β-Si₃N₄(0001) with 6.0 NH₂/nm² and 6.0 NH/nm², band of the N-H stretch of hydrogen-bonded NH2 bonded to Hf and Si (the lower in wavenumber of 2 such; one mode per cell) at the reacting site after the step N-HfCl3* + NH3 → N-HfCl2(NH2)* + HCl (earlier: HfCl4 binds at N-H and loses Cl as HCl), 1.5 nm² cell; r²SCAN+rVV10 (remark: the product may have lower forms); mean length of the stretching bonds 1.034 Å; Cartesian force constant between the bond's two atoms (along the bond) 33.2 eV/Å²; hydrogen-bond length from H to N 2.00 Å
cubic yttrium oxide (space group No. 206), yttrium-site germanium adjacent to yttrium-site aluminum, charge 0, spin 1/2, on the Y site with 6 O at a mean 2.28 Å and the Y site with 6 O at a mean 2.28 Å, about C1 symmetry, nucleus: Al with 4 O at 1.82 to 1.89 Å, part of the defect, 3.87 Å from the atom with the most spin; DD-PBE0 on HSE06 geometries (remark: this charge is never the stable one; the isotropic part lacks core polarization); isotropic ²⁷Al hyperfine coupling a 0.05 MHz; axial ²⁷Al hyperfine coupling b (A∥ = a + 2b) -0.24 MHz
monoclinic HfO2 (space group P21/c), La on Hf's site next to interstitial Cu, net spin 1 μB at charge +1 and 0 μB at charge 0; r²SCAN + one-dimensional multiphonon theory with HSE06 coupling (remark: one vibration describes it poorly; other routes probably dominate; such values missed their lab check badly, and real capture can be far faster); direct multiphonon capture cross-section at 300 K (electron capture at charge +1) 1.3e-20 cm²
an adatom of Co on free-standing monolayer 1T-HfS2; HSE (remark: such values missed their lab check); transition level above valence band (+2/+1) 0.23 eV; transition level below conduction band (+2/+1) 1.95 eV; transition level relative to the vacuum level (+2/+1) -6.83 eV
atomic Br adsorbed on Al-terminated D023-ZrAl3(110); RPBE//rev-vdW-DF2 (remark: the same calculation in rev-vdW-DF2 missed its lab check on binding energies); harmonic free energy of adsorption at 10 Pa (200 °C) -2.24 eV; harmonic free energy of adsorption at 10 Pa (300 °C) -2.04 eV; harmonic free energy of adsorption at 10 Pa (400 °C) -1.83 eV
GaN (gallium nitride), gallium-site platinum, charge +2, spin 1/2, about Cs symmetry, nucleus: Ga with 4 N at 1.93 to 2.02 Å, 3.27 Å from the atom with the most spin, mean of 2 alike; HSE (remark: the isotropic part lacks core polarization); principal ⁶⁹Ga hyperfine value (smallest in size) 8.05 MHz; principal ⁶⁹Ga hyperfine value (middle in size) 8.69 MHz; principal ⁶⁹Ga hyperfine value (largest in size) 16.0 MHz
gaseous PtCp2, name: bis(cyclopentadienyl)platinum; ωB97M-V without VV10//ωB97X-D3(BJ); dipole moment 0.00 D
TiO₂ in the anatase structure with 1 Ti vacancy accompanying 4 Ti-site V per 16 formula units, lowest arrangement found, stress-free, space group C2, the ideal anatase cell's axes a ≤ b; GGA-PBEsol (remark: not checked against measurements); lattice constant a 3.765 Å; lattice constant b 3.765 Å; lattice constant c 9.405 Å; volume per formula unit 33.33 Å³; largest deviation of a cell angle from 90° 0.4 degrees
p(2×2)-O/Pt(111) (0.25 ML, fcc hollow), surface O atom (bonded to 2 Pt, and to Ru of the adsorbate; 0.3 Å above the adsorbate-free surface's top heavy atom) beside the adsorbed product of the step Ru(dmbd)(CO)3 → Ru(dmbd)(CO)2* + CO* (dmbd = 2,3-dimethylbutadiene), coverage 0.94 per nm²; PBEsol ΔSCF on r²SCAN+rVV10 geometries (remark: its lab check passed, but had no case like this; the program warned about the relaxation's electronic state; the product may have lower forms); core-level O 1s binding energy (from the Fermi level, calibrated to one measured line) 529.94 eV
amorphous InGaZnO_x (In/Ga/Zn molar ratio 2/3/1), O atom (bonded to 2 In and 1 Ga at 2.00 to 2.09 Å), defect-free, quenched sample 8; LAK on r²SCAN geometries (remark: such values missed their lab check; a learned potential made the glass); quadrupole coupling C_Q of ¹⁷O 3.24 MHz
HF* dissociation to F* + H* on F-precovered (8.9 nm⁻²) Si-terminated Mo₃Si(110), 1.35 nm² cell; harmonic transition-state theory on r²SCAN+rVV10//rev-vdW-DF2 (remark: the same calculation in rev-vdW-DF2 missed its lab check on clean surfaces' barriers; the surface itself rearranges); log10 of the forward rate constant in s⁻¹ (200 °C) 4.8; log10 of the forward rate constant in s⁻¹ (300 °C) 6.3; log10 of the forward rate constant in s⁻¹ (400 °C) 7.3; log10 of the backward rate constant in s⁻¹ (300 °C, per site at unit coverages) 1.0
amorphous ternary oxide containing gallium and zinc in a mole ratio of 5 to 1, Ga atom (with a share of the trapped electrons; neighbours O at 1.84, 1.92 and 1.98 Å; nearest metal Ga at 2.40 Å; 1.66 Å from the defect) at an O vacancy holding one H (charge -1; as H on metal; the missing O was bonded to 3 Ga; nearest metals Ga at 1.6 Å, Ga at 1.7 Å, Ga at 2.1 Å, Ga at 3.2 Å and Ga at 3.6 Å); r²SCAN (remark: such values missed their lab check; a learned potential made the glass; metals trap two of the electrons); quadrupole coupling C_Q of ⁷¹Ga -27.6 MHz; field-gradient asymmetry η 0.65
3-atom titanium cluster on the (111) surface of silicon, each top Si atom capped by one H, lowest form found, including any reaction with the surface; rev-vdW-DF2 (remark: the same calculation in r2SCAN+rVV10 missed its lab check; it reacts with the surface, and a lower structure may well be missing); binding energy per atom against isolated adatoms (positive if bound) 1.10 eV
Nb2N (space group P-31m), dissolved Sb, rich limits set by the pure elements or spontaneous vacancies, ignoring other compounds; RPBE on r²SCAN geometries (remark: not checked against measurements; a lower, disordered structure isn't counted; this route is in doubt); equilibrium activation energy of diffusion as an interstitial, from its most stable site (Nb-rich) 5.03 eV; equilibrium activation energy of diffusion as an interstitial, from its most stable site (N-rich) 6.25 eV
amorphous InGaZnO_x (In/Ga/Zn molar ratio 2/1/3), O atom (neighbours Ga at 1.85 Å (which has 4 O), Zn at 2.06 Å (4 O), Zn at 2.13 Å (4 O), In at 2.17 Å (6 O); 2.68 Å from the defect) at an O vacancy with one H 2.2 Å away (charge -1; as H on metal; the missing O was bonded to 1 Ga and 2 Zn; the metals nearest to the vacant site are In at 1.6 Å, In at 1.8 Å, Ga at 2.5 Å, Zn at 2.6 Å and Zn at 3.2 Å); HSE06 ΔSCF on r²SCAN geometries (remark: not checked against measurements; a learned potential made the glass; the structure isn't a minimum in HSE06; metals trap two of the electrons, and in HSE06 such forms are almost never as stable as charge +1; includes a lasting rearrangement of the glass; without the cell's charged background, about 0.2 eV higher per unit of positive charge); core-level O 1s binding-energy shift (relative to its element's mean in the defect-free film) 0.38 eV
reaction SiH₂Cl₂* → SiHCl₂* + H* on Si-terminated IrSi(011) (axes b < a < c) precovered with 5.1 F per nm², 1.57 nm² cell; optB88-vdW//rev-vdW-DF2 (remark: the same calculation in rev-vdW-DF2 missed its lab check on clean surfaces' barriers; it may split as it lands); activation barrier from the adsorbed reactant 0.16 eV
Si_Al-H complex near the a-Al₂O₃/a-InGaZnO₄ interface, 0.9 Å into the amorphous Al2O3 from interface 1; r²SCAN (remark: one site in one model; the passivant doesn't stay bonded at the defect; this method missed its lab check); O-H bond length (charge state +2) 0.976 Å; harmonic O-H stretch wavenumber (charge state +2) 3536 cm-1; anharmonic O-H stretch wavenumber (charge state +2) 3297 cm-1; harmonic O-D stretch wavenumber (charge state +2) 2574 cm-1; anharmonic O-D stretch wavenumber (charge state +2) 2448 cm-1
gaseous Nb(OEt)5, name: pentaethoxoniobium; G0W0@ωB97X-D3(BJ)//ωB97X-D3(BJ) (remark: not checked against measurements); binding energy of occupied level 13 (counted from the highest, with levels of like energy grouped) 15.2 eV; binding energy of occupied level 14 (counted from the highest, with levels of like energy grouped) 15.5 eV; binding energy of occupied level 15 (counted from the highest, with levels of like energy grouped) 15.8 eV; binding energy of occupied level 16 (counted from the highest, with levels of like energy grouped) 16.0 eV; binding energy of occupied level 17 (counted from the highest, with levels of like energy grouped) 16.2 eV; binding energy of occupied level 18 (counted from the highest, with levels of like energy grouped) 16.3 eV
amorphous ternary oxide containing indium and gallium in a mole ratio of 1 to 5, Ga atom (bonded to 4 O at 1.81 to 1.93 Å), defect-free, quenched sample 3; r²SCAN with semicore states (remark: such values missed their lab check; a learned potential made the glass); quadrupole coupling C_Q of ⁷¹Ga -25.4 MHz
4H-SiC (space group P63mc), C on Si's site next to Mg on Si's site, 4H polytype, charge -1, spin 1/2, on the quasi-cubic site of Si and the quasi-cubic site of Si, about C1 symmetry, nucleus: C with 1 C at 1.67 Å and 3 Si at 1.92 to 1.94 Å, 2.5 Å from the atom with the most spin; DD-PBE0 on HSE06 geometries; isotropic ¹³C hyperfine coupling a 35.8 MHz; axial ¹³C hyperfine coupling b (A∥ = a + 2b) 7.97 MHz; net spin on the atom (in its Voronoi cell) 0.070 electrons
complexation of aqueous Pt(OH)₄(H₂O)₂ by C₂H₂O₄ to form Pt(C₂O₄)(OH)₂(H₂O)₂ plus 2 H₂O, ligand, in any protonation state: oxalate; PBE0-D3(BJ)/SMD//B3LYP-D4 with no outer waters (remark: not checked against measurements, and ωB97M-V/SMD's mean absolute error on binding constants is 9.3 log units); log10 of the equilibrium constant at 25 °C 13.9
gaseous GaMeCl2, name: dichloro(methyl)gallium; G0W0@ωB97X-D3(BJ)//ωB97X-D3(BJ); binding energy of occupied level 1 (counted from the highest, with levels of like energy grouped) 11.3 eV
the reactant complex of the gas-phase insertion IrCl3 + SiF2 → Ir(SiClF2)Cl2, triplet; PW6B95-D3(BJ)//ωB97X-D3(BJ) (remark: not checked against measurements; strong spin-orbit coupling is left out); enthalpy at 298 K relative to the separated reactants -183.7 kJ/mol
[RuO₂(C₆H₆O₇)(H₂O)] species in an aqueous medium, trigonal bipyramidal, triplet, ligand bound by 1 alcohol O and 1 carboxyl O, protonated at carboxyl O ×2; ligand, in any protonation state: citrate; B3LYP-D4/C-PCM with no outer waters; O-H bond length of the most positive H 0.975 Å; zero-point energy 426.3 kJ/mol; coordination number of Ru 5
gaseous SiMe3I, name: iodotrimethylsilane; binary-encounter-Bethe (BEB) theory on G0W0 levels//ωB97X-D3(BJ) (remark: not checked against measurements); electron-impact ionization rate coefficient (Maxwellian electrons, kT = 2 eV) 6.8e-16 m³/s; electron-impact ionization rate coefficient (Maxwellian electrons, kT = 3 eV) 5.1e-15 m³/s; electron-impact ionization rate coefficient (Maxwellian electrons, kT = 5 eV) 3.1e-14 m³/s; electron-impact ionization rate coefficient (Maxwellian electrons, kT = 10 eV) 1.5e-13 m³/s
InP (indium phosphide), interstitial phosphorus, charge -1, C2 symmetry, local vibrational mode: the highest of 4 found about its light atoms, mainly a stretch of P-P; RPBE at r²SCAN's lattice (remark: may depend on the cell's size and k-points); harmonic wavenumber 459 cm-1
α-cristobalite SiO₂(101) surface with 4.9 single silanol groups/nm², reaction Zn-O-H* + SiH(NMe2)3 → Zn-O-SiH(NMe2)2* + HNMe2 (next cycle's ligand exchange; following O-H* + ZnMe2 → O-ZnMe* + CH4 and then O-ZnMe* + H2O → O-Zn(OH)* + CH4; the grafted Zn is bonded to one O and one OH of the surface), 1.63 nm² cell; HSE06-D3(BJ)//r²SCAN+rVV10 (remark: r2SCAN+rVV10 missed its lab check on barriers; a higher saddle may lie on the way; the barrier may be largely the molecule's release from another site; the by-product is still bonded; the reference surface relaxed to a lower form); reverse barrier (from the adsorbed products) 0.06 eV
gaseous AlMe2(nPr), name: dimethyl(propyl)aluminium; G0W0@ωB97X-D3(BJ)//ωB97X-D3(BJ); binding energy of occupied level 1 (counted from the highest, with levels of like energy grouped) 9.5 eV
amorphous ternary oxide containing gallium and zinc in a mole ratio of 1 to 1, Ga atom (neighbours O at 1.89, 1.96, 2.10, 2.17 and 2.27 Å; H at 1.63 Å; nearest metal Ga at 2.97 Å; 1.63 Å from the defect) at interstitial H (charge -1; as H on metal; nearest metals Ga at 1.6 Å, Zn at 2.2 Å, Ga at 2.5 Å, Zn at 2.9 Å and Zn at 3.0 Å); r²SCAN (remark: such values missed their lab check; a learned potential made the glass; usually not the lowest form at this charge; the sign means little, as η is near 1); quadrupole coupling C_Q of ⁷¹Ga 33.5 MHz; field-gradient asymmetry η 0.96
hydroxylated monoclinic ZrO2(-111), with 4.5 bridging OH per nm², C atom (bonded to H, C and N; 2.9 Å above the adsorbate-free surface's top heavy atom) of intact adsorbed imidazole, coverage 0.75 per nm²; HSE06 ΔSCF on r²SCAN+rVV10 geometries (remark: not checked against measurements); core-level C 1s binding-energy shift (relative to C bonded to H, C and N in gaseous imidazole, 1.37 and 1.37 Å from its heavy neighbours) -0.19 eV
coherently strained Al₀.₂₅Ga₀.₇₅N on GaN(0001), Ga atom (bonded to 3 N at 1.94 Å; 2.0 Å from the defect's centre; 6.1 Å into the Al0.25Ga0.75N from the interface at the N face (000-1) of GaN) at an N vacancy (charge +1; 6.1 Å into the Al0.25Ga0.75N from the interface at the Ga face (0001) of GaN) in a stack; PBEsol ΔSCF on HSE06 geometries (remark: atoms' shifts narrowly missed their lab check; one small model of the interface; the alloy is an ordered stand-in; includes this model's interface dipole); core-level Ga 2p binding-energy shift (relative to the mean line inside the GaN without the defect) 0.57 eV; initial-state part of the Ga 2p shift (relative to the mean line inside the GaN without the defect) 0.93 eV; final-state (screening) part of the Ga 2p shift (relative to the mean line inside the GaN without the defect) -0.36 eV
gas-phase reaction AlF₃ + PH₃ → Al(PH₂)F₂ + HF; PW6B95-D3(BJ)//ωB97X-D3(BJ) (remark: the same calculation in ωB97M-V missed its lab check on activation energies; the saddle lies below the separated products); activation enthalpy at 298 K (from separated reactants, singlet path) 85.1 kJ/mol